Au-Cu-Sn compound Au₃CuSn₄ (C2/m) by GGA-PBE -> near-Fermi-level density of states (DOS, window half-width ≈ 0.2 eV) 0.326 states/eV per atom
Mg-Li-Sn compound MgLiSn (F-43m), (1 1 0) surface plane, 4.5-Å-thick slab by GGA-PBEsol -> near-Fermi-level density of states (DOS, window half-width ≈ 0.2 eV) 0.803 states/eV per atom
Na-La-Ag-Zn compound NaLaAg₂Zn₂ (Cm), (0 1 0) surface plane, 4.7-Å-thick slab by GGA-PBEsol -> near-Fermi-level density of states (DOS, window half-width ≈ 0.2 eV) 0.649 states/eV per atom
HfTaNbC3 (Imm2), (010) surface, 4.5 Å film by r2SCAN+D3(BJ) -> near-Fermi-level density of states (DOS, window half-width ≈ 0.2 eV) 0.370 states/eV per atom
iron molybdenum germanide (FeMoGe₂) (P2₁) by GGA-PBE -> near-Fermi-level density of states (DOS, window half-width ≈ 0.2 eV) 0.769 states/eV per atom, DOS spin polarization near EF -36.05 %, highest spin moment of any atom 1.852 μ_B
Pt₂LaGeSi(0 1 0) surface (Pmm2), 10.8-Å-thick slab by GGA-PBEsol -> near-Fermi-level density of states (DOS, window half-width ≈ 0.2 eV) 0.454 states/eV per atom
LiIn (Pm-3m), (110) surface, 14.2 Å film by DFT-LDA -> near-Fermi-level density of states (DOS, window half-width ≈ 0.2 eV) 0.305 states/eV per atom
B33 ZrNi (Cmcm), (001) surface, 12.2 Å film by GGA-PBE -> near-Fermi-level density of states (DOS, window half-width ≈ 0.2 eV) 0.864 states/eV per atom